Simulation summary

At the an optimally tuned hybrid (PBE-based) level, CsCuSe (Pmma, no. 51) shows a tuned share of exact exchange at short range of 36.8 % and a spread of the Wannier function that it's tuned on of 2.95 Å².